First-principles data

Formula & Symmetry & Case & Method & Result \\
\hline
BaInF₅ & P2₁2₁2₁ & - & r2SCAN & bulk modulus K 67 GPa \\
GaCo$_4$Fe & C2/m, No. 12 & - & r2SCAN & average volume per atom 11.5 Å³/atom \\
Ti$_3$N$_2$ (01$\bar{1}$2) & R$\bar{3}$c, No. 167 & - & r2SCAN & WF 3.11 eV \\
Pd$_3$LiSi$_2$ & Imm2, No. 44 & - & r2SCAN & bulk modulus K 122 GPa \\
PbPd$_6$Mg (101) & P4/mmm, No. 123 & - & the study of adsorption in the RPA (on RPBE's orbitals and structures) & RPA site energy difference for adsorbed H (atop minus most favorable other site) 0.57 eV \\
CsHgNO$_3$Cl$_2$ (10$\bar{1}$2) & P6$_3$/mmc, No. 194 & - & r2SCAN+rVV10 & semilocal EA 3.46 eV; ionization potential (semilocal DFT) 7.06 eV \\
Sc3Ag4Al4 & Immm & (107) surface & LDA & WF 4.18 eV \\
Zr$_2$BN & Cmcm, No. 63 & - & r2SCAN & bulk modulus K 211 GPa \\
CoNbSi & Pnma, No. 62 & - & r2SCAN, from the Fermi surface & directionally averaged Drude plasma energy 1.60 eV \\
Sn5Ta3O12F & P63/m & - & r2SCAN & average volume per atom 17.3 Å³/atom \\
InLuO$_3$ & P6$_3$cm, No. 185 & - & HSE06 & formation energy from the elements -2.63 eV/atom \\
Ti$_6$CN$_2$ (111) & P4$_2$/mnm, No. 136 & - & r2SCAN & surface energy γ 2.77 J m⁻² \\